Simulation summary

At the HSE06 level, TaCuZn2 (P4mm) shows a calculated bandgap energy of 0.00 eV.

According to PBEsol, Cs2PbCl2At2 (I4/mmm) has a ΔHf of -1.44 eV per atom.

At the HSE06 level, a (010) slab of Cd1 F1 H1 O1 (ca. 11 Å thick, in the ordered crystal's own setting) shows an electron affinity of 4.09 eV.

At the HSE06 level, Y substituting for Sr (site 3 of 3) in SrSiO3 (P-1) (1 in 6) shows a calculated maximum gap around the Fermi energy of 4.927 eV, a calculated gap between the highest occupied and lowest unoccupied levels of 0.425 eV, a total spin magnetic moment of the cell of 1 Bohr magnetons and a largest local magnetic moment (spin contribution) of 0.332 Bohr magnetons.